Simulation summary

HSE06+D3 run on ZrTiBr8 (P2), on the lattice of HfZrBr8 finished: computed smallest direct gap = 3.176 eV
r²SCAN run on tetragonal NbRhNi (I4mm) finished: resistivity times mean free path, ρλ (in the basal plane) = 13.20 10⁻¹⁶ Ω m², resistivity times mean free path, ρλ (along c) = 18.12 10⁻¹⁶ Ω m²